When BaSr2Nb3O9 (P4/mmm) is calculated with PBEsol, the volume is 13.2 Å³ per atom.
We ran PBEsol on NbVO5 (Cm) and found that its volume is 12.9 Å³ per atom.